Simulation summary

trigonal Sn₃SeS₅ in P3m1, #156 by mTASK => calculated electronic band gap 1.72 eV
Ag6TeSe6 in R-3m by DFT-r2SCAN => mean density of states in a window of roughly ±0.4 eV centred on E_F 0.414 states/eV per atom
tetragonal Al₄GaN₅ in I4/m, #87 by evGW0@r²SCAN => calculated lowest direct bandgap 5.732 eV
ZrMoS4 in Pm, +3% biaxial strain in the (001) plane, other dimensions held by r²SCAN+D3(BJ) (remark: without LO-TO splitting) => ω_max(Γ) 379 cm-1
trigonal VTi₂ in P3̄m1, #164 by SCAN => mean density of states in a window of roughly ±0.2 eV centred on E_F 1.801 states/eV per atom, mean carrier speed at the Fermi energy 2.243 10⁵ m/s
HfTi3 in Cmcm by DFT-r2SCAN => mean density of states in a window of roughly ±0.2 eV centred on E_F 0.929 states/eV per atom
ZnBe4S2Se3 in Imm2 by DFT-r2SCAN => calculated electronic band gap 2.85 eV
orthorhombic Nb₃TaCN in Imm2, #44 by AM05 => mean density of states in a window of roughly ±0.2 eV centred on E_F 0.766 states/eV per atom
In3AlSbAs3 in Amm2 by HSE12 => electron effective mass m* 0.06 m_e
rhombohedral AlCoIrTa in R3m, #160, -3% biaxial strain in the (110) plane by DFT-r2SCAN => highest zone-center phonon frequency of the computed cell 353.2 cm-1, maximum local spin moment 1.611 μ_B, E_strained − E_unstrained 37.54 meV per atom, mean in-plane stress σ_∥ (positive = tensile) -14.72 GPa
monoclinic Bi₃Al₂Ga₂Sb in C2, #5 by r²SCAN+rVV10 => average volume per atom 31.0 Å³/atom
monoclinic SnSeTe in C2/m, #12, on the lattice of PtSeTe by DFT-PBEsol => mean density of states in a window of roughly ±0.2 eV centred on E_F 0.326 states/eV per atom
monoclinic MoCs₂O₂S₂ in C2/c, #15, -2.4% biaxial strain in the (001) plane by DFT-r2SCAN => E_strained − E_unstrained 3.535 meV per atom, mean in-plane stress σ_∥ (positive = tensile) -0.859 GPa
trigonal Ag₃FrS₂ in P3̄m1, #164 by PBEsol0 => calculated lowest direct bandgap 3.816 eV
gamma titanium monoaluminide, -3% uniaxial strain along [001], other dimensions held by HISS => mean density of states in a window of roughly ±0.2 eV centred on E_F 0.504 states/eV per atom, mean carrier speed at the Fermi energy 5.973 10⁵ m/s, E_strained − E_unstrained 9.493 meV per atom, applied uniaxial stress (σ > 0 for tension) -5.921 GPa
orthorhombic In₄PBiSb₂ in Amm2, #38 by DFT-PBEsol => average volume per atom 32.9 Å³/atom
tetragonal Zn₂HgCdS₄ in I4̄2m, #121 by DFT-PBEsol => elastic modulus C13 60.39 GPa, elastic modulus C33 91.55 GPa, elastic modulus C44 33.73 GPa, Poisson's ratio (Hill) 0.345, speed of sound (longitudinal, polycrystalline) 4.318 km s⁻¹, aggregate shear-wave velocity V_S 2.099 km s⁻¹
hexagonal ZnBaGe in P6₃/mmc, #194 by DFT-HSE06 => lowest ω_opt(Γ) (< 0 if imaginary) 65.27 cm-1
trigonal Zn₂In₇ in P3̄1m, #162 by vdW-DF-C09 (remark: without LO-TO splitting) => ω_max(Γ) 141 cm-1
ScHfSb in P4/nmm by DFT-r2SCAN => mean density of states in a window of roughly ±0.2 eV centred on E_F 0.769 states/eV per atom, unscreened plasma energy averaged over polarisation directions 3.407 eV, bare in-plane plasma frequency ω_p,ab 3.899 eV, c-axis Drude plasma frequency 2.102 eV, product of resistivity and electron mean free path, averaged over directions 15.77 10⁻¹⁶ Ω m², in-plane ρλ product 12.21 10⁻¹⁶ Ω m²
Ti3Cu in Fm-3m, on the lattice of Ti3Ir by HSE12s => calculated electronic band gap 0.00 eV
orthorhombic Ta₃B₄ in Immm, #71 by PET-OMat-S (machine-learned potential) => heat of formation -0.77 eV/atom
orthorhombic Mo₂TaHfC₄ in Cmmm, #65 by DFT-HSE06 => mean density of states in a window of roughly ±0.2 eV centred on E_F 0.325 states/eV per atom
tetragonal NbTaSc₂Ge₂ in P4̄m2, #115 by DFT-r2SCAN => heat of formation -0.70 eV/atom